DFT results

PtCuAl2 in P-6m2 / GGA-PBEsol / bulk elastic modulus: 148 GPa
MgCd2HgTe4 in Pm / BEEF-vdW / bulk elastic modulus: 32 GPa
LaMnBiO6 in P312 / PET-OMat-S (machine-learned potential) (remark: not the ground state) / bulk elastic modulus: 122 GPa
CaMgPd₂O₆ in Amm2, no. 38 / GGA-PBEsol / bulk elastic modulus: 151 GPa
RhCu₂Ag₂ in C2/m, no. 12 / GGA-PBEsol / bulk elastic modulus: 159 GPa
YInSe₂ in R3m, no. 160 / GGA-PBEsol / bulk elastic modulus: 41 GPa
LaNaOTe in P4/nmm, no. 129 / BEEF-vdW / bulk elastic modulus: 49 GPa
Ca₃PbF₈ in Pm3̄m, no. 221 / PET-MAD-S 1.6 (machine-learned potential) / bulk elastic modulus: 81 GPa
K₃Ag₃AsP in R3m, no. 160 / GGA-PBEsol / bulk elastic modulus: 28 GPa
CdSn₃Se₄ in Pm3̄m, no. 221 / PET-OMAD-S (machine-learned potential) / bulk elastic modulus: 51 GPa
BaGa₄Zn₃ in P4/mmm, no. 123 / PET-OMat-S (machine-learned potential) / bulk elastic modulus: 45 GPa
Ag4TeS7 in P1 / r²SCAN / bulk elastic modulus: 31 GPa
Mg₂Zn₄S₃Te₃ in P3m1, no. 156 / SG4 / bulk elastic modulus: 54 GPa
SrMgLa₂ in Pmm2, no. 25 / PET-OMat-S (machine-learned potential) / bulk elastic modulus: 20 GPa
ScInWO₆ in P3̄1c, no. 163 / GGA-PBEsol / bulk elastic modulus: 165 GPa
PdAuIn₂ in P3̄m1, no. 164 / PET-OMat-S (machine-learned potential) / bulk elastic modulus: 71 GPa
BaCdCuAs₂ in I4̄m2, no. 119 / PET-OMAD-S (machine-learned potential) / bulk elastic modulus: 56 GPa
LaAlWO6 in P312 / GGA-PBEsol / bulk elastic modulus: 149 GPa
Zn₂SeTe in P3m1, no. 156 / GGA-PBEsol / bulk elastic modulus: 57 GPa
HfZrB₂ in P4/mmm, no. 123 / GGA-PBEsol / bulk elastic modulus: 177 GPa
Ta₃Pt₄ in I4/mmm, no. 139 / MACE-MPA-0 (machine-learned potential) / bulk elastic modulus: 236 GPa
CaFeRuGe₂ in I4̄m2, no. 119 / HSE / bulk elastic modulus: 107 GPa
Ca₂AlTaO₆ in Fm3̄m, no. 225 / SG4 / bulk elastic modulus: 188 GPa
Ba₂SrSc in P4mm, no. 99 / PET-MAD-S 1.6 (machine-learned potential) / bulk elastic modulus: 12 GPa
Al₅P₃Sb₂ in I4̄m2, no. 119 / PET-OMAD-S (machine-learned potential) / bulk elastic modulus: 69 GPa
Sc₂Au₃In₂ in R3̄m, no. 166 / MACE-MPA-0 (machine-learned potential) / bulk elastic modulus: 71 GPa
Co2Pt2IrAl in P4mm / MACE-MPA-0 (machine-learned potential) / bulk elastic modulus: 227 GPa
Ti₂ZnGa in I4/mmm, no. 139 / HSE / bulk elastic modulus: 123 GPa
AgLa₃Y₂ in P4/mmm, no. 123 / SevenNet-0 (machine-learned potential) / bulk elastic modulus: 37 GPa
Ni₂CuIn in I4/mmm, no. 139 / GGA-PBEsol / bulk elastic modulus: 166 GPa
Sr₄AsBiO in I4mm, no. 107 / GGA-PBEsol / bulk elastic modulus: 43 GPa
V₃Zn in Cmmm, no. 65 / HSE12s / bulk elastic modulus: 175 GPa